Computed values

When ZnCd2BeS4 (R3m, #160) is calculated with PET-OMAD-S+D3(BJ) (machine-learned potential), the volume is 19.9 Å^3/atom.
When WAs2 (tungsten diarsenide) (C2/m, #12) (under biaxial strain of -1.2% in the (010) plane) is calculated with DFT-PBEsol, the lowest q = 0 optical phonon frequency ν_opt (minus sign if imaginary) is 122.0 1/cm.
We ran r2SCANh on WMo3Se8 (P-6m2) (-0.75% uniaxial strain along [11-20]) and found that its theoretical VBM–CBM gap is 1.42 eV.
We ran DFT-PBEsol on SnCd2SiP4 (I-4, #82) (under biaxial strain of +1.2% in the (110) plane) (remark: doubtful) and found that its average high-frequency dielectric constant is 12.06 and its static refractive index n(0) averaged over directions is 3.473.